Q: What does r2SCAN give for Ca3Zn8In3 in Immm?
A: The unscreened Drude plasma energy is 4.75 eV, the smallest principal Drude plasma energy ħω_p is 4.19 eV, the lowest plasmon energy is 11.48 eV, the negative of the ratio of the real to the imaginary part of the permittivity at 633 nm is 0.65, the opaque-surface solar absorptance α<sub>sol</sub> is 28 % and the VLT (10 nm film) is 19 %.